HISS gives a copper dopant on a germanium site in rutile germania (net spin 2 μB at charge -1 and 1 μB at charge -2) (remark: such values missed their lab check) an emission width at 0 K (electron capture at charge -1) of 0.63 eV and an emission width at 0 K (hole capture at charge -2) of 0.61 eV.
HISS gives a technetium dopant on a zirconium site in baddeleyite (zirconium dioxide) (net spin 3 μB at charge 0 and 2 μB at charge -1) (remark: the host also self-traps holes; such values missed their lab check) an emission width at 0 K (hole capture at charge -1) of 0.58 eV.
r2SCAN predicts that the complex formed by interstitial oxygen and a substitutional tellurium atom in diamond cubic silicon (net spin 0 μB at charge +2 and 1 μB at charge +1) (remark: such values missed their lab check) has an emission width at 0 K (electron capture at charge +2) of 0.05 eV and an emission width at 0 K (hole capture at charge +1) of 0.06 eV.
HISS predicts that a phosphorus dopant on an oxygen site in monoclinic gallium(III) oxide (on the O site with 3 Ga neighbours at a mean 1.91 Å, net spin 0 μB at charge +1 and 1 μB at charge 0, in a metastable form at charge +1) (remark: a lower electronic state was found; one charge is never the lowest (negative U); one vibration describes it poorly; the host also self-traps holes; such values missed their lab check) has an emission width at 0 K (hole capture at charge 0) of 0.39 eV.
HSE06 gives the oxygen vacancy in theta-aluminum oxide (on the O site with 3 Al neighbours at a mean 1.83 Å, net spin 1 μB at charge +1 and 0 μB at charge 0, in a metastable form at charge 0) (remark: one charge is never the lowest (negative U); such values missed their lab check) an emission width at 0 K (electron capture at charge +1) of 0.69 eV and an emission width at 0 K (hole capture at charge 0) of 0.74 eV.
DD-r²SCAN predicts that the complex formed by the nitrogen vacancy and a silicon dopant on an aluminum site in wurtzite aluminum nitride (net spin 0 μB at charge +2 and 1 μB at charge +1) (remark: the pair isn't bound at some charges; such values missed their lab check) has an emission width at 0 K (electron capture at charge +2) of 0.54 eV and an emission width at 0 K (hole capture at charge +1) of 0.52 eV.
r2SCAN gives interstitial nitrogen in zinc-blende silicon carbide (net spin 1 μB at charge +2 and 0 μB at charge +1) (remark: the spin is unsure; a lower electronic state was found; such values missed their lab check) an emission width at 0 K (electron capture at charge +2) of 0.42 eV.
HISS gives a tantalum dopant on a hafnium site in HfZrO4 (HZO) (Pc) (net spin 0 μB at charge +1 and 1 μB at charge 0) (remark: the host also self-traps holes; such values missed their lab check) an emission width at 0 K (hole capture at charge 0) of 0.58 eV.
DD-r²SCAN gives the complex formed by a tungsten dopant on an indium site and a fluorine dopant on an oxygen site in monoclinic InGaZnO4 (IGZO) (P2/m) (with its cations ordered, on the In site with 6 O neighbours at a mean 2.19 Å and the O site with 1 Ga + 3 In neighbours at a mean 2.15 Å, net spin 1 μB at charge +3 and 2 μB at charge +2) (remark: the pair isn't bound at some charges; such values missed their lab check) an emission width at 0 K (hole capture at charge +2) of 0.41 eV.
DD-r²SCAN predicts that the zirconium vacancy in zircon-type ZrSiO4 (net spin 1 μB at charge -3 and 0 μB at charge -4) (remark: one charge is never the lowest (negative U); such values missed their lab check) has an emission width at 0 K (electron capture at charge -3) of 0.70 eV.
DD-r²SCAN gives an iron dopant on a boron site in cubic boron nitride (net spin 0 μB at charge +1 and 1 μB at charge 0, in a metastable form at charge 0) (remark: a lower electronic state was found; such values missed their lab check) an emission width at 0 K (electron capture at charge +1) of 0.62 eV and an emission width at 0 K (hole capture at charge 0) of 0.57 eV.
HISS predicts that the complex formed by a tungsten dopant on a hafnium site and a silicon dopant on a hafnium site in monoclinic hafnia (P21/c) (net spin 0 μB at charge +2 and 1 μB at charge +1) (remark: the host also self-traps holes; such values missed their lab check) has an emission width at 0 K (hole capture at charge +1) of 0.56 eV.